Computed values

Sr₂CaAsN (space group No. 74); r²SCAN+rVV10 shifted to the HSE06 gap; n (E ∥ a, λ = 589 nm): 2.99; real part of the refractive index for E ∥ b at 589 nm: 2.95; refractive index at 589 nm for light polarized along c: 3.03
Pb₂Al₂Si₂O₉ (space group No. 60); r²SCAN shifted to the HSE06 gap; n (E ∥ a, λ = 589 nm): 1.96; real part of the refractive index for E ∥ b at 589 nm: 1.97; refractive index at 589 nm for light polarized along c: 1.97
UBr3Cl (space group C2/m); r²SCAN+rVV10 shifted to the HSE06 gap; principal index of refraction at λ = 589 nm with vibration direction 43° from c: 1.92; index of refraction at 36° to the a-axis for a wavelength of 589 nm: 2.04; real part of the refractive index for E ∥ b at 589 nm: 2.05
PbAl₂Se₂S₂ (space group No. 66); r²SCAN shifted to the HSE06 gap+SOC; n (E ∥ a, λ = 589 nm): 2.81; real part of the refractive index for E ∥ b at 589 nm: 3.13; refractive index at 589 nm for light polarized along c: 2.86